Computed values

Si41C39 in P-4 by r2SCAN -> enthalpy of formation -0.25 eV per atom
Ni6Zn2C in P4/mmm by r2SCAN -> enthalpy of formation -0.11 eV per atom
PbCu4Au3O12 in Cmmm by r2SCAN -> enthalpy of formation -0.49 eV per atom
Cs9AsTe3 in Pm-3m by r2SCAN+rVV10 -> enthalpy of formation -1.00 eV per atom
Ca18OsO19 in R-3 by r2SCAN -> enthalpy of formation -3.02 eV per atom
GdPd15SbSe31 in P1 by r2SCAN+rVV10 -> enthalpy of formation -0.37 eV per atom
Mg15BeO16 in P42/nmc by r2SCAN0 -> enthalpy of formation -2.57 eV per atom
SmAg7Mn7ScF48 in P1 by r2SCAN -> enthalpy of formation -2.41 eV per atom
Nb6AlPb in Pmma by r2SCAN -> enthalpy of formation 0.02 eV per atom
CoNiSi2 in P21 by r2SCAN -> enthalpy of formation -0.45 eV per atom
Gd2IrO6 in P212121 by r2SCAN -> enthalpy of formation -2.46 eV per atom
LiInO2 in R-3m by HSE06 -> enthalpy of formation -1.75 eV per atom